Simulation summary

formula & symmetry & case & theory & E$_f$ [eV per atom] \\
\hline
Sn$_2$BiSbTe$_5$ & P1, triclinic & P1 chemical order, 67% hetero-pairs & r²SCAN & -0.19 \\